## MoHfN2 (P-6m2)
DFT (LDA) results
electronic DOS in a window of about ±0.4 eV centered on the Fermi energy: 0.531 states/eV per atom

## ScCu2InO4 (P-3m1)
MACE-MPA-0 (machine-learned potential) results
G_VRH: 36.15 GPa
Young's modulus (Voigt–Reuss–Hill average): 98.79 GPa
c11: 175.5 GPa
c12: 71.13 GPa
c13: 86.01 GPa
c33: 316.2 GPa

## HgZn7Te8 (Pm), B substituting for Zn (site 7 of 7), 14.3% B
DFT-PBE results
calculated energy gap between occupied and unoccupied states: 0.000 eV

## BiCoTi (F-43m), (110) facet, 8.4 Å film
DFT (LDA) results
remark: doubtful: it includes the strain energy of another functional's geometry
specific surface energy: 1.7 J/m2

## Cu3Ti-type SnCu3, (100) facet, 6.4 Å film
PBEsol+D3(BJ) results
remark: doubtful: it includes the strain energy of another functional's geometry
specific surface energy: 1.9 J/m2

## NbTaSSe3 (P3m1), neutral sulfur-on-tantalum antisite defect (STa) (next to 6 Se), 36-atom cell, from the pure elements
PET-MAD-S 1.6 (machine-learned potential) results
remark: doubtful: it includes the strain energy of another functional's geometry
defect formation enthalpy ΔH_f: 4.5 eV

## chalcopyrite CdGeAs2, (110) facet, 4.2 Å film
DFT (LDA) results
remark: doubtful: it includes the strain energy of another functional's geometry
specific surface energy: 0.6 J/m2

## LuScSbBi (R3m), (11-20) facet, 8.6 Å film
DFT (LDA) results
remark: doubtful: it includes the strain energy of another functional's geometry
specific surface energy: 1.2 J/m2

## InSi9C10 (Pm), close pair
DFT (r2SCAN) results
calculated energy gap between occupied and unoccupied states: 0.000 eV

## Ni6FeMn (P4/mmm)
PBE+rVV10L results
magnetic moment per atom: 1.2 Bohr magnetons per atom

## TiNb2HfO8 (Pmmm)
DFT-PBEsol results
electronic DOS in a window of about ±0.4 eV centered on the Fermi energy: 0.409 states/eV per atom

## SnZr2Hf3 (Pmm2), yttrium substituting for zirconium (YZr) (site 3 of 3), 1 in 8
DFT-PBEsol results
a: 3.181 angstrom
cell length b: 15.22 angstrom
lattice parameter c: 5.424 angstrom
average distance from the impurity site to the 12 nearest atoms: 3.165 angstrom
lattice volume change on a per-atom basis: 1.032 %

## perovskite ZrBaS3 (Pnma), (001) facet, 3.5 Å film
DFT-PBE results
ionization potential (IP): 4.8 eV

## Pd3Pt2NiSi3 (Pm)
DFT (r2SCAN) results
density: 11.40 g cm⁻³
nearest-neighbor distance averaged over all atoms: 2.390 angstrom
a: 6.300 angstrom
cell length b: 3.562 angstrom
lattice parameter c: 6.343 angstrom
angle β between the conventional lattice vectors a and c: 119.3 degrees

## NiPt2Pd3Ge3 (Pm)
WC results
electronic DOS in a window of about ±0.4 eV centered on the Fermi energy: 0.276 states/eV per atom

## CdCl2-type NiI2 (R-3m)
MACE-MPA-0 (machine-learned potential) results
remark: not the ground state; doubtful: it includes the strain energy of another functional's geometry
E_form: -0.2 eV/atom
experiment: formation enthalpy = -96.65 kJ/mol (298 K)

## ordered CdS0.5Se0.5 (R-3m), (11-20) facet, 6.0 Å film
DFT-PBE results
nearest-neighbor distance averaged over all atoms: 2.727 angstrom
height difference between the highest and lowest nuclei in the film: 4.028 angstrom
shortest interatomic distance: 2.681 angstrom

## InSbSe2Te, Sn substituting for Sb in a sheet, 14.3% Sn
DFT-PBEsol results
vertical height h between the lowest and highest atoms: 6.894 angstrom
average distance from the impurity site to the 6 nearest atoms: 2.948 angstrom
per-atom area change ΔA/A_0: -0.849 %

## Zr2HfN3 (I4/mmm), (001) facet, 20.6 Å film
DFT (r2SCAN) results
remark: doubtful: it includes the strain energy of another functional's geometry
specific surface energy: 1.7 J/m2

## ordered TiS0.5Se1.5 (P3m1), tungsten substituting for titanium (WTi) (next to 6 Se), 1 in 8
DFT-PBE results
remark: doubtful: it includes the strain energy of another functional's geometry
ΔE_sub: 2.3 eV

## NaLiTaNbS6 (R3)
DFT-PBE results
mean atomic volume: 21 Å³/atom

## Mo4SeTe7 (P3m1)
WC results
calculated largest energy gap near the Fermi level: 0.413 eV
calculated energy gap between occupied and unoccupied states: 0.413 eV

## rhombohedral AlBiO3 (R3c)
DFT (LDA) results
conduction-band effective mass: 0.41 mₑ

## rocksalt HfN (Fm-3m), phosphorus substituting for nitrogen (PN), 1 in 16
DFT-PBEsol results
remark: doubtful: it includes the strain energy of another functional's geometry
ΔE_sub: 3.8 eV

## TiO2 (Pnma), (010) facet, 5.7 Å film
DFT-PBEsol results
electron affinity (EA): 4.5 eV
experiment: TiO2 (rutile, P42/mnm): electron affinity = 4 eV (single crystal, vacuum-reduced n-type, derived using Au work function 4.9 eV, Au Schottky barrier height)

## CoNb4Si (P4/mcc), (101) facet, 3.9 Å film
DFT (r2SCAN) results
remark: doubtful: it includes the strain energy of another functional's geometry
specific surface energy: 2.4 J/m2

## c-Si, (111) facet, 6.3 Å film, hydrogen-capped
SCAN results
ionization potential (IP): 5.1 eV

## ordered Mg0.6Zn0.4O (Immm), (001) facet, 22.7 Å film
PBE+D2 results
ionization potential (IP): 5.7 eV

## ZrHfCo4Si4 (C2/m), (010) facet, 3.7 Å film
r2SCAN+rVV10 results
remark: doubtful: it includes the strain energy of another functional's geometry
specific surface energy: 2.8 J/m2

## ordered Ga0.5Al0.5As (P1)
DFT (r2SCAN) results
a: 4.013 angstrom
cell length b: 6.946 angstrom
lattice parameter c: 6.946 angstrom

## L12 FeNi3, (111) facet, 6.1 Å film
WC results
calculated bandgap: 0.0 eV

## GaAlAsSb (P3m1), (11-20) surface, 8.4 Å film
PET-OMat-S (machine-learned potential) results
specific surface energy: 0.4 J/m2